* NHN adsorbed on Ru(10-11): rev-vdW-DF2 shortest bond from adsorbate N to surface Ru 1.97 Å, N-N bond length within the adsorbate 1.39 Å, N-H bond length within the adsorbate 1.03 Å